Calculations on Sb-site Ta in tellurantimony (Sb2Te3) with HSE06 (remark: a further charge may be stable; this method missed its lab check) yield a lowest stable charge of 0.00 e. Calculations on B-site Ta in Al7BN8 (space group Cm, #8) (chemically ordered alloy) with DD-RSH-CAM (remark: a charge may not be stable; the carriers may be the host's own; a further charge may be stable) yield a lowest stable charge of -4 e. Calculations on Y-site Zr in rhombohedral YOF with HSE06 (remark: a charge may not be stable; a further charge may be stable; the carriers may be the host's own; this method missed its lab check) yield a lowest stable charge of -3 e. With DD-RSH-CAM, we obtain for Ge-site Sr in ordered Ge0.25Si0.75 (space group P-4m2, #115) (chemically ordered alloy) (remark: a charge may not be stable; this method missed its lab check) a lowest stable charge of -2 e.